Calculated properties

rhombohedral Ca2SCl2 in R-3m, No. 166, O at the S position, 1/7 substitution; GW (G₀W₀@r2SCAN); calculated largest spacing between adjacent energy levels near the Fermi level 6.298 eV; calculated electronic gap between occupied and empty levels 6.298 eV
Ag14SnGe in Amm2, neutral O interstitial, 32-atom cell; DFT (r2SCAN); DOS near EF (about ±0.4 eV) 0.279 states/eV per atom
monoclinic InCdLiSe3 in Cm, No. 8; hybrid DFT (HSE06); calculated Eg^dir 2.007 eV
orthorhombic AlGa2PAs2 in Imm2, No. 44, (010) facet, 11.9 Å thick film; GW (G₀W₀@r2SCAN); calculated Eg^dir 2.432 eV
orthorhombic NiYb2BaO5 in Immm, No. 71; DFT (r2SCAN) (remark: 4f levels left out); calculated energy gap 1.4 eV
triclinic Al2ZnSeTe3 in P1, No. 1, neutral Zn vacancy defect, 35-atom cell, μi = μi(pure element); DFT (r2SCAN); formation energy E_f 2.6 eV
cubic InAuPdY in F-43m, No. 216; DFT (PBEsol); DOS near EF (about ±0.4 eV) 0.489 states/eV per atom
hexagonal FeMn3 in P63/mmc, No. 194, (10-11) facet, 11.5 Å thick film; MS1; DOS near EF (about ±0.2 eV) 1.260 states/eV per atom
tetragonal Pd3Pt in I4/mmm, No. 139, (100) facet, 7.8 Å thick film; mBEEF (remark: doubtful: it includes the strain energy of another functional's geometry); surface energy 1.6 J/m2
rutile TiO2 in P42/mnm, No. 136, (001) facet, 5.9 Å thick film; DFT (LDA); CBM depth below vacuum 4.2 eV; vs expt.: TiO2 (rutile, P42/mnm): electron affinity 4 eV (single crystal, vacuum-reduced n-type, derived using Au work function 4.9 eV, Au Schottky barrier height)
hexagonal Al3Cu2PtZr3 in P-62m, No. 189, (10-10) facet, 11.4 Å thick film; hybrid DFT (HSE06); DOS near EF (about ±0.2 eV) 0.356 states/eV per atom
tetragonal Al2Ga5InN8 in P-4m2, No. 115, Si at the N position (next to 1 Al and 3 Ga), 1/16 substitution; hybrid DFT (HSE06); calculated largest spacing between adjacent energy levels near the Fermi level 0.928 eV; calculated electronic gap between occupied and empty levels 0.928 eV; total magnetic moment per cell 1 μB; largest on-site spin moment 0.229 μB
Cu2Al3 in P-3m1, Bi substituting for Al (11-fold site), 1 in 18; DFT (r2SCAN); DOS near EF (about ±0.4 eV) 0.259 states/eV per atom
cubic CoMo15 in Pm-3m, No. 221, neutral Mo vacancy defect (site 4 of 4), cell size N_atoms = 32; DFT (r2SCAN); DOS near EF (about ±0.4 eV) 0.665 states/eV per atom; spin polarization near EF 4.49 %; total magnetic moment per cell 4.057 μB; largest on-site spin moment 1.899 μB
trigonal TiWSi3C5 in P3m1, No. 156, B at the C position (next to 1 Si and 3 Ti), 1/20 substitution; hybrid DFT (HSE06) (remark: doubtful: the cells may differ in a second way, such as a distortion that only some of them made, so their differences needn't come from the stated change); DOS near EF (about ±0.4 eV) 0.123 states/eV per atom
B1 CaO, Ir at the Ca position, 1/16 substitution; DFT (r2SCAN); total magnetic moment per cell 1 μB